DFT results

non-crystalline In–Ga–Zn oxide with [In]:[Ga]:[Zn] = 5:1:3, Ga atom (bonded to 4 O; 2.46 Å from the defect) at interstitial H (charge -1; as a hydroxyl; nearest metals Zn at 2.4 Å, Ga at 2.5 Å, In at 2.6 Å, In at 2.7 Å and In at 2.8 Å); LAK on r2SCAN geometries (remark: such values missed their lab check; a learned potential made the glass; metals trap two of the electrons, and in HSE06 such forms are almost never as stable as charge +1); ⁷¹Ga NMR quadrupolar coupling parameter C_Q 21.4 MHz
bare monoclinic ZrO2(-111), ligand transfer O* + Hhfac → O-H* + hfac*, which hands hfac to a top Zr atom (originally bonded to 6 O), 1.33 nm² cell; r2SCAN+rVV10; equilibrium length of the newly formed O-Zr bond in the optimized product structure 2.26 Å; equilibrium length of the newly formed H-O bond in the optimized product structure 0.97 Å
gas-phase reaction Al(N(CH3)2)2Cp → AlH(N(CH3)2)Cp + CH3NCH2; r2SCAN+rVV10//PBE0-D3(BJ) (remark: the same calculation in ωB97M-V missed its lab check on main-group barriers); transition-state enthalpy relative to reactants at 298 K, one step 160.9 kJ mol⁻¹
aqueous half-reaction [Ti(OH)(H2O)5]³⁺ + e⁻ ⇌ [Ti(OH)(H2O)5]²⁺; LC-ωPBE-D3(BJ)/SMD//B3LYP-D4 with no outer waters and a literature proton hydration energy (remark: the same calculation in ωB97M-V/SMD missed its lab check; the method's mean absolute error on like measurements is 0.44 V); E° vs SHE 1.37 V
CH2NH2(a) → CHNH2(a) + H(a) on the Mo(110) facet; harmonic transition-state theory on RPBE//rev-vdW-DF2; log10 of the rate constant of the forward reaction in s⁻¹ at 200 °C 7.5; log10 of the rate constant of the forward reaction in s⁻¹ at 300 °C 8.5; log10 of the rate constant of the forward reaction in s⁻¹ at 400 °C 9.1; log₁₀(k_−1/s⁻¹), reverse step, per site with θ = 1 for each reacting adsorbate, T = 300 °C 5.2
amorphous InGaZnO4 (cooled at 270 K/ps), O atom (neighbours Ga at 1.81 Å (which has 4 O), Ga at 1.88 Å (5 O), Zn at 1.97 Å (5 O)), defect-free, quenched sample 4, 1 eV broadening, energy scale calibrated to ZnO's measured peak; r2SCAN with a full core hole (remark: not checked against measurements; a learned potential made the glass); cross section at the 1st of 4 maxima in the O K-edge NEXAFS spectrum 1.35 Mb; oxygen K-edge photoabsorption cross section at peak 2 of 4 1.27 Mb; O K-edge XANES intensity at the top of peak 3 of 4 (as a cross section) 0.53 Mb; O K-edge absorption cross section at the 4th of 4 peaks 0.49 Mb
180° (10-10) wall in R3c-structured LiNbO3, the X wall; HSE06 on r2SCAN+rVV10 geometries (remark: not checked against measurements); theoretical bandgap (of a single domain, on the supercell's k-mesh) 5.02 eV; theoretical bandgap (with the walls, on the supercell's k-mesh) 4.19 eV; ΔEv (relative to single domain) 0.19 eV; conduction band edge relative to a single domain's -0.65 eV
clean (100) surface of tungsten, one impact of a neutral 8 eV He atom, normal impact, aim point at in-plane distances of 1.65 and 1.80 Å from two outermost-layer W atoms, sample at 0 K, depths referenced to the topmost host atom, negative outward; r2SCAN molecular dynamics (remark: one trajectory, not a mean); projectile depth in the 0.7 fs snapshot -3.07 Å; projectile depth in the 4 fs snapshot -2.42 Å; projectile depth in the 7.4 fs snapshot -1.77 Å; projectile depth in the 11 fs snapshot -1.13 Å; projectile depth in the 15 fs snapshot -0.49 Å; projectile depth in the 21.4 fs snapshot 0.16 Å
the gas-phase protolysis Rh(CH2CHCH2)3 + (CH3)2NNH2 → Rh(CH3N(CH3)NH)(CH2CHCH2)2 + CH3CHCH2; PW6B95-D3(BJ)//ωB97X-D3(BJ) (remark: the same calculation in ωB97M-V missed its lab check on transition metals' reaction enthalpies); ΔH_rxn at 298 K 15.8 kJ mol⁻¹
Al(CH3CH(CH2)CH3)3Br* + ScBr2* → Al(CH3CH(CH2)CH3)2Br* + Sc(CH3CH(CH2)CH3)Br2* on the Al/Sc-terminated Al3Sc(111) surface; rev-vdW-DF2 (remark: the saddle is only one stage's, and another may be higher; DFT didn't follow the whole path); stretched Al-C bond length in the TS geometry (bond breaking) 3.32 Å; forming C-Sc bond distance at the TS 2.27 Å; absolute value of the transition-state imaginary frequency, frozen slab 50 cm-1; Bader charge on the adsorbate in the transition state (net) -0.57 e; ZPE correction to Ea,fwd -0.01 eV
intralayer interstitial O_i in unsupported monolayer BiOCl; dielectric-dependent range-separated hybrid r2SCAN (remark: the same atoms are lower as another defect; such values missed their lab check); (0/-1) defect level above the top of the valence band 4.66 eV; (0/-1) defect level below the bottom of the conduction band 0.27 eV; vacuum-referenced (0/-1) charge transition level -4.15 eV; (+2/0) defect level above the top of the valence band 1.15 eV; (+2/0) defect level below the bottom of the conduction band 3.78 eV; vacuum-referenced (+2/0) charge transition level -7.65 eV
bare α-Al2O3(0001), Al atom (bonded to O and 2 C, and to 3 O of the surface) of intact adsorbed AlMe2(OiPr), coverage 0.73 per nm²; HSE06 ΔSCF on r2SCAN+rVV10 geometries (remark: its lab check passed, but had no case like this; at best metastable, as a reacted form is lower); Al 2p3/2 chemical shift referenced to the substrate's own Al 2p3/2 line 1.29 eV
Al(CH2)(CH3)Cl + H2 abstraction channel of the gas-phase H + Al(CH3)2Cl reaction; ωB97M-V//ωB97X-D3(BJ); Eckart tunneling correction factor for the highest transition state at 100 °C 4.6; Eckart tunneling correction factor for the highest transition state at 200 °C 2.5; Eckart tunneling correction factor for the highest transition state at 300 °C 1.9; Eckart tunneling correction factor for the highest transition state at 400 °C 1.6
polar orthorhombic (Pca21) ZrO2 with Ce on 6.25% of the cation sites, (111) film at -2% biaxial strain, one quasi-random Zr30Ce2O64 cell, uniform polarization reversal with oxygen crossing the cation planes, through Pbcm; r2SCAN+rVV10; volume per cation at the transition state 33.02 Å3; theoretical bandgap (at the transition state) 2.47 eV
α-cristobalite SiO2(101) with 4.9 F per nm², etch step (*O)3SiF + CF2(g) → (*O)2SiF-CF2-*O (CF2 inserting into the Si-O back bond), 1.63 nm² cell; HSE06-D3(BJ)//r2SCAN+rVV10 (remark: r2SCAN+rVV10 missed its lab check on barriers); energy barrier from the adsorbed reactants to the transition state 0.59 eV; TS energy relative to isolated reactants 0.40 eV; reverse barrier height 1.08 eV; overall activation energy (maximum energy increase from any state to any subsequent state) 0.59 eV
adsorbate-free Ru(0001), Cl atom (in Cl3W; bonded to W) of the adsorbed product of the step WCl4* → WCl3* + Cl* (earlier: WCl5 dissociates at its bond to Cl), coverage = 0.99/nm2; r2SCAN ΔSCF on r2SCAN+rVV10 geometries (remark: not checked against measurements; the product may have lower forms); Cl 2p3/2 XPS chemical shift referenced to Cl bonded to H in the free HCl molecule after addition of the adsorbate-free surface's work function -4.45 eV; Cl 2p3/2 initial-state shift vs. H-bound Cl in HCl(g), adsorbate-free surface work function added -0.51 eV; final-state component ΔE_final of the Cl 2p3/2 shift from Cl bonded to H in HCl gas, after addition of the work function of the surface without adsorbate -3.94 eV